Calculations on orthorhombic Sb2Se3 (space group Pnma) (-1% uniaxial strain along [001]) with r2SCAN+D3(BJ) yield an energy relative to the unstrained cell of 0.303 meV/atom and a uniaxial stress, positive in tension of -0.360 GPa.